| Crystal | Symmetry | Case | Functional | Result |
|---|---|---|---|---|
| NaBSe<sub>2</sub> | I-42d | - | PBEsol | θ<sub>D</sub> from elastic constants 258.3 K |
| CoRhAs2 | Pmc21 | - | PET-OMat-S (machine-learned potential) | θ<sub>D</sub> from elastic constants 369.3 K |
| ZnHg<sub>2</sub>CdS<sub>4</sub> | P3m1 | - | r2SCAN | θ<sub>D</sub> from elastic constants 197.9 K |
| Sn<sub>2</sub>ZnCdCs<sub>4</sub> | C2/m | - | PBEsol | θ<sub>D</sub> from elastic constants 98.99 K; hole eff. mass (directional harmonic avg.) 0.564 m0 |
| CuAg<sub>2</sub>S<sub>2</sub> | P2<sub>1</sub>/c | - | PBEsol | θ<sub>D</sub> from elastic constants 179.9 K |
| Ag<sub>2</sub>ScMg | P4/mmm | on the lattice of MgYAg2 | r2SCAN | θ<sub>D</sub> from elastic constants 246.2 K |
| AlAgSr<sub>2</sub> | P2<sub>1</sub>/m | - | r2SCAN | θ<sub>D</sub> from elastic constants 178.3 K |
| Nb<sub>7</sub>V<sub>3</sub> | C2/m | - | PBEsol | θ<sub>D</sub> from elastic constants 247.6 K |
| Hf2PtSi2 | C2/m | on the lattice of Hf2NiSi2 | r2SCAN | θ<sub>D</sub> from elastic constants 320.9 K |
| B<sub>3</sub>Al<sub>4</sub>As<sub>6</sub>P | Imm2 | - | PET-OMAD-S (machine-learned potential) | θ<sub>D</sub> from elastic constants 445.1 K |
| B<sub>3</sub>AlP<sub>3</sub>As | Pmm2 | - | GFN1-xTB (tight binding) | θ<sub>D</sub> from elastic constants 649.9 K |
| IrCsS2 | P63/mmc, no. 194 | - | LDA | θ<sub>D</sub> from elastic constants 293.8 K |